First-principles data

r²SCAN predicts that the MgPd5As (100) surface [P4/mmm] (terminated by a half-occupied layer of MgPd2, with Pd3As beneath) has an E_vac − EF of 4.46 eV.
HSE predicts that Te_i in V2Te2O9 [P21/c] has an E(4+/3+) - E_VBM of 1.59 eV and an E_CBM - E(4+/3+) of 1.64 eV.